First-principles data

Crystal & Symmetry & Functional & Result \\
\hline
CoNiO$_{3}$ & P$\bar{1}$ & r²SCAN+U & average Bader charge of Ni 1.38 e; average Bader charge of Co 1.67 e; average Bader charge of O -1.02 e \\
OsEuLa$_{6}$Br$_{12}$ & P$\bar{1}$ & r²SCAN+rVV10 & average Bader charge of La 1.65 e; average Bader charge of Eu 1.54 e; average Bader charge of Os -2.54 e; average Bader charge of Br -0.74 e \\
ordered LaPt$_{2}$Ge$_{1.5}$Si$_{0.5}$ & P$\bar{4}$m2 & r²SCAN & average Bader charge of La 1.65 e; average Bader charge of Pt -1.21 e; average Bader charge of Ge 0.28 e; average Bader charge of Si 0.69 e \\
Mg$_{2}$Li$_{3}$SbO$_{6}$ & C2/m & r²SCAN & average Bader charge of Li 0.91 e; average Bader charge of Mg 1.74 e; average Bader charge of Sb 2.98 e; average Bader charge of O -1.53 e \\
C$_{12}$H$_{12}$AgK$_{5}$N$_{2}$O$_{22}$S$_{4}$ & P$\bar{1}$ & r²SCAN+rVV10 & average Bader charge of K 0.89 e; average Bader charge of Ag 0.74 e; average Bader charge of C 0.15 e; average Bader charge of O -1.21 e; average Bader charge of N 0.26 e; average Bader charge of H 0.46 e \\
La3Pd2Zn9 & Immm & r²SCAN & average Bader charge of La 1.40 e; average Bader charge of Pd -0.83 e; average Bader charge of Zn -0.28 e \\
orthorhombic copper germanate & - & r²SCAN+rVV10 & average Bader charge of Cu 1.25 e; average Bader charge of Ge 2.46 e; average Bader charge of O -1.24 e \\
Sc$_{2}$Ag$_{3}$YTe$_{6}$ & C2/m & r²SCAN+rVV10 & average Bader charge of Ag 0.32 e; average Bader charge of Y 1.84 e; average Bader charge of Sc 1.69 e; average Bader charge of Te -1.03 e \\
MgGa4Al & P6/mmm & r²SCAN & average Bader charge of Mg 1.58 e; average Bader charge of Ga -0.48 e; average Bader charge of Al 0.34 e \\
Al$_{5}$Sr$_{5}$Ge & P$\bar{6}$m2 & r²SCAN & average Bader charge of Sr 1.24 e; average Bader charge of Al -0.78 e; average Bader charge of Ge -2.32 e \\
CuCa$_{2}$Si$_{3}$ & Fmmm & r²SCAN & average Bader charge of Ca 1.40 e; average Bader charge of Cu -0.60 e; average Bader charge of Si -0.73 e \\
CeCsF$_{5}$ & P2$_{1}$/c & r²SCAN & average Bader charge of Cs 0.94 e; average Bader charge of Ce 2.68 e; average Bader charge of F -0.72 e \\
Na2ZnS2 & Ibam & r²SCAN & average Bader charge of Na 0.86 e; average Bader charge of Zn 0.87 e; average Bader charge of S -1.29 e \\
Sc4Bi2AsTe & P2/m & r²SCAN+rVV10 & average Bader charge of Sc 1.57 e; average Bader charge of Bi -1.52 e; average Bader charge of As -1.84 e; average Bader charge of Te -1.41 e \\
PtNiLa$_{2}$ & P2$_{1}$/m & r²SCAN & average Bader charge of La 1.34 e; average Bader charge of Ni -1.01 e; average Bader charge of Pt -1.67 e \\
strontium selenate & Cmcm & r²SCAN & average Bader charge of Sr 1.71 e; average Bader charge of Se 2.98 e; average Bader charge of O -1.17 e \\
InAg$_{4}$Sb & F$\bar{4}$3m & r²SCAN & average Bader charge of Ag -0.08 e; average Bader charge of In 0.43 e; average Bader charge of Sb -0.09 e \\
InNiZr & Pmma & r²SCAN & average Bader charge of Zr 1.48 e; average Bader charge of Ni -1.15 e; average Bader charge of In -0.33 e \\
Sn$_{3}$ZnIr$_{4}$Sr$_{2}$ & P$\bar{4}$m2 & r²SCAN & average Bader charge of Sr 1.43 e; average Bader charge of Ir -1.19 e; average Bader charge of Zn 0.36 e; average Bader charge of Sn 0.52 e \\
Re$_{2}$Cs$_{3}$OF$_{10}$ & I4/mmm & r²SCAN & average Bader charge of Cs 0.95 e; average Bader charge of Re 2.65 e; average Bader charge of O -0.99 e; average Bader charge of F -0.72 e \\
AuAg$_{2}$F & P4/mmm & r²SCAN & average Bader charge of Ag 0.46 e; average Bader charge of Au -0.17 e; average Bader charge of F -0.75 e \\
GaHg$_{2}$CuS$_{4}$ & I$\bar{4}$ & r²SCAN & average Bader charge of Cu 0.55 e; average Bader charge of Hg 0.58 e; average Bader charge of Ga 1.30 e; average Bader charge of S -0.76 e \\
CrFeCo2 & P4/mmm & r²SCAN & average Bader charge of Cr 0.67 e; average Bader charge of Fe 0.05 e; average Bader charge of Co -0.36 e \\
AgTi$_{4}$Si$_{4}$ & C2/m & r²SCAN & average Bader charge of Ti 1.29 e; average Bader charge of Ag -0.79 e; average Bader charge of Si -1.10 e \\